Computed values

According to DFT-PBE, the (10-10) surface of NbC (space group P63/mmc) (9.6 Å film) has a density of states within about 0.2 eV of the Fermi level of 0.575 states/eV per atom.

At the DFT (LDA) level, the (001) surface of Al2Ga (space group C2/c) (4.6 Å film) (remark: doubtful) shows a density of states within about 0.2 eV of the Fermi level of 0.457 states/eV per atom.

According to DFT-PBEsol, NiCoRu (space group P21/m) has a density of states within about 0.2 eV of the Fermi level of 1.443 states/eV per atom, a spin polarisation near the Fermi level of -16.43 % and a largest spin moment on one atom of 1.054 μB.

At the DFT-r2SCAN level, a (110) film of CoFe (about 10 Å thick, with Mo for the outermost Fe) shows a density of states within about 0.2 eV of the Fermi level of 0.618 states/eV per atom, a spin polarisation near the Fermi level of 32.53 % and a largest spin moment on one atom of 3.068 μB.

At the DFT-PBEsol level, the (111) surface of fluorite-type CoSi2 (space group Fm-3m) (9.3 Å film) shows a density of states within about 0.2 eV of the Fermi level of 0.689 states/eV per atom.

At the DFT-PBE level, the (11-20) surface of RhLi (space group P-6m2) (5.3 Å film) (remark: doubtful) shows a density of states within about 0.2 eV of the Fermi level of 1.284 states/eV per atom.

At the PW91 level, a film, in (10-10) orientation, of WN (about 8 Å thick, with Ta for the outermost W) shows a density of states within about 0.2 eV of the Fermi level of 0.671 states/eV per atom.

At the DFT-PBEsol level, the (001) surface of C11b NbSi2 (space group I4/mmm) (12.2 Å film) shows a density of states within about 0.2 eV of the Fermi level of 0.358 states/eV per atom.

According to DFT-r2SCAN, the (0001) surface of hcp Fe (15.4 Å film) (remark: doubtful) has a density of states within about 0.2 eV of the Fermi level of 1.349 states/eV per atom.

According to vdW-DF-cx, a nanosheet of vulcanite (CuTe) (space group Pmmn) (1 layer) has a density of states within about 0.2 eV of the Fermi level of 0.313 states/eV per atom.

According to DFT-r2SCAN, the (100) surface of MnYAs2 (space group P4/nmm) (7.7 Å film) has a density of states within about 0.2 eV of the Fermi level of 0.515 states/eV per atom, a spin polarisation near the Fermi level of 20.07 % and a largest spin moment on one atom of 3.239 μB.

At the DFT-PBEsol level, the (10-10) surface of TiSe (space group P63/mmc) (8.7 Å film) shows a density of states within about 0.2 eV of the Fermi level of 1.158 states/eV per atom.

According to DFT-PBEsol, the (10-10) surface of Zr2NbN3 (space group P-3m1) (5.5 Å film) has a density of states within about 0.2 eV of the Fermi level of 0.659 states/eV per atom.

According to DFT (LDA), a film, in (100) orientation, of WGeSi (about 8 Å thick, with Pt for the outermost Ge) has a density of states within about 0.2 eV of the Fermi level of 0.718 states/eV per atom.

At the DFT-PBE level, the (11-20) surface of In2PSb (space group R-3m) (6.0 Å film) shows a density of states within about 0.2 eV of the Fermi level of 0.681 states/eV per atom.

At the DFT-PBEsol level, the (11-20) surface of Nb2CN (space group R-3m) (6.3 Å film) shows a density of states within about 0.2 eV of the Fermi level of 0.606 states/eV per atom.